First-principles data

## Al6PAs5 [P3m1]
PBE0 results
calculated band-gap energy: 2.76 eV